DFT-r2SCAN predicts that RbLa3O4Br2 [P4/mmm] has a magnetic moment of 0.00 μB/atom.
r2SCAN+U predicts that SrMnGeO5 [C2/c] has a magnetic moment of 0.00 μB/atom.
DFT-r2SCAN gives cubic CdO2 [Pa-3] a magnetic moment of 0.00 μB/atom.
r2SCAN+rVV10 predicts that TlAuS2 [P4/mbm] has a magnetic moment of 0.00 μB/atom.
DFT-PBE predicts that K3BiO4 [P-1] has a magnetic moment of 0.00 μB/atom.
r2SCAN+U gives CuCrO4 [C2/c] a magnetic moment of 0.00 μB/atom.
r2SCAN+rVV10 gives LaVF6 [R-3] (remark: the magnetic order is undecided) a magnetic moment of 0.25 μB/atom.
DFT-r2SCAN predicts that SrNiPd4Sb3 [Cmcm] has a magnetic moment of 0.00 μB/atom.
DFT-r2SCAN gives K2AuAlAs2 [Ibam] a magnetic moment of 0.00 μB/atom.
r2SCAN+rVV10 gives Cs2CaMgBi2 [P-4m2] a magnetic moment of 0.00 μB/atom.
r2SCAN+U predicts that Rb7Mn2F11 [I4/mmm] has a magnetic moment of 0.00 μB/atom.
r2SCAN+rVV10 predicts that RbMo3S3 [P6_3/m] has a magnetic moment of 0.00 μB/atom.
r2SCAN+U predicts that RbCrF3 [Cmcm] has a magnetic moment of 0.00 μB/atom.
r2SCAN+rVV10 predicts that Gd2GeI2 [P-3m1] has a magnetic moment of 0.00 μB/atom.
DFT-PBE predicts that Ta5PtB4 [Pmmn] has a magnetic moment of 0.00 μB/atom.
DFT-r2SCAN gives LaGdAu2 [Fm-3m] a magnetic moment of 0.00 μB/atom.